ordered Mn<sub>3</sub>In<sub>0.5</sub>Ga<sub>0.5</sub>C (Fm-3m), FM state by DFT-PBEsol → D(E) averaged from about 0.2 eV below to about 0.2 eV above E<sub>F</sub> 0.787 states/eV per atom, spin polarisation in the vicinity of the Fermi level -39.10 %, maximum local spin moment 1.397 μB
Mn<sub>3</sub>S<sub>2</sub>Se (I-4m2), FM state by DFT-PBE → mean atomic volume 23.5 Å³/atom